Simulation summary

clean InP(001)-(2×4) in the mixed-dimer model, reaction As4(g) → As4* (adsorption of a growth species), 2.77 nm² slab cell by ωB97M-V//r2SCAN+rVV10 (remark: not checked against measurements) => E_ad (< 0 for a bound adsorbate) -0.85 eV
amorphous HfO₂ with 6.7 OH/nm², reaction Mo(C6H6)2 → Mo(C6H6)* + C6H6, lateral cell area 1.19 nm², under 10 Pa of gas by transition-state theory on rev-vdW-DF2//r2SCAN+rVV10 (remark: not checked against measurements; one patch of a glass that a learned potential made) => Arrhenius activation energy of the gaseous product's desorption step, 250 °C 0.35 eV, base-10 logarithm of the product desorption rate constant in s⁻¹ at 250 °C 11.7
pristine TiN(100), O atom (bonded to C and Si, and to Ti of the surface) of intact adsorbed SiMe3(OMe), coverage = 0.86/nm2 by r2SCAN+rVV10 => r(O-C) 1.44 Å, r(O-Si) 1.69 Å, adsorbate–substrate bond distance d(O–Ti) 2.38 Å, vertical distance above the highest heavy atom of the adsorbate-free surface 2.3 Å
a-GaZnO (Ga:Zn = 5:1), Ga atom (bonded to 5 O; 3.11 Å from the defect) at an O vacancy holding one H (charge +1; as H on metal; the missing O was bonded to 3 Ga; nearest metals Ga at 2.0 Å, Ga at 2.4 Å, Ga at 2.5 Å, Ga at 3.1 Å and Zn at 3.5 Å) by LAK on r2SCAN geometries (remark: such values missed their lab check; a learned potential made the glass) => nuclear quadrupole coupling constant C_Q of ⁷¹Ga -20.5 MHz